Computed values

formula, symmetry, case, functional, result
KLa5Bi4Te2, "P-3m1, no. 164", -, optB86b-vdW, theoretical density 6.88 g/cm³; decomposition energy (negative if stable) 3 meV/atom; DOS at the Fermi level 0.06 per eV per atom
Mn2CrCl6, "Pnnm, no. 58", transition: Néel, r2SCAN+U fit to orders, Curie-Weiss temperature from energy mapping -86 K; magnon bandwidth W from a fit to the energies of magnetic configurations 12 meV; spin-wave velocity vsw from exchange constants fitted to different magnetic orders 4.8 km/s
Pt2MnGa, I4/mmm, -, DFT-r2SCAN, incompressibility 191 GPa
Cd(NH3)I2, "Cm, no. 8", -, optB86b-vdW, calculated difference between the minimum direct gap and the fundamental band gap of the freestanding monolayer 0.02 eV; ionisation energy of a free-standing layer 5.38 eV; vacuum level difference across the freestanding monolayer 2.82 eV; calculated band gap shift of the free-standing single layer relative to the bulk 0.05 eV; total magnetic moment per area of an isolated single layer 0 μB per nm²